Computed values

r2SCAN+rVV10 run on Al2Cl8Pu [C2/c] finished: field gradient Vzz (Al) = -2.05 ×10²¹ V/m², field gradient's asymmetry (Al) = 0.57, quadrupole coupling size (Al) = 7.27 MHz, highest NQR line (Al) = 2.06 MHz
r2SCAN meta-GGA run on N6ScTi3Zr2 [C2/m] finished: field gradient Vzz (Sc) = -0.38 ×10²¹ V/m², field gradient's asymmetry (Sc) = 0.37, quadrupole coupling size (Sc) = 2.02 MHz, highest NQR line (Sc) = 0.426 MHz, field gradient Vzz (Zr) = -0.82 ×10²¹ V/m², field gradient's asymmetry (Zr) = 0.64